First-principles data

Crystal; Symmetry; Case; Theory; Remark; Result
trigonal Al₅Si; P31m; gallium on the silicon site, 1 in every 12 substituted; DFT-r2SCAN; doubtful: the k-mesh, or the interpolation on it, may be too coarse; "lattice constant a 4.891 Å; lattice constant c 4.530 Å; mean distance from the doped site to its 12 nearest neighbours 2.840 Å"
rhombohedral Mg₂RhSr; R3m; -; DFT-r2SCAN; -; "lattice constant a 4.606 Å; lattice constant c 16.95 Å; density 3.825 g/cm³; mean distance to the nearest neighbour 2.818 Å; shortest distance between two atoms 2.663 Å"
triclinic C₃Ta₂Ti₂; P-1; -; DFT-r2SCAN; -; "lattice constant a 3.117 Å; lattice constant b 5.326 Å; lattice constant c 5.413 Å; density 9.727 g/cm³; mean distance to the nearest neighbour 2.128 Å; mean distance from Ta to its 5 nearest neighbours 2.201 Å"
tetragonal Ir₅MoTi₄; P4/mmm; -; DFT-r2SCAN; -; "lattice constant a 2.883 Å; lattice constant c 17.85 Å; density 13.97 g/cm³; mean distance to the nearest neighbour 2.696 Å; shortest distance between two atoms 2.686 Å"